crystal	case	functional	remark	net Ir growth per cycle (200 °C) [atoms/nm²]	net Ir growth per cycle (300 °C) [atoms/nm²]	net Ir growth per cycle (400 °C) [atoms/nm²]
thermal-mode ALD Ir on Ir(211) (precursor: IrF6, co-reactant: Si2H6)	doses: 10 Pa for 2 s then 100 Pa for 10 s, with 5 s purges	a mean-field microkinetic model on rev-vdW-DF2 (worse than guessing on published processes)	this model missed its lab check; every site acts as a step edge in the model; some by-products' volatility is assumed; etching; that may be false, as this functional puts deposition too far uphill	-38	-2400	-18000